Formula & Space group & Case & Functional & Density of states within about 0.2 eV of the Fermi level [states/eV per atom] \\
\hline
MoAl & - & (100) surface slab, around 8 angstroms thick, outermost aluminum swapped out for silicon & v2-sregTM & 0.750 \\
CrB-type VB & Cmcm & (100) surface, 9.0 Å film & HSE06 hybrid DFT & 0.389 \\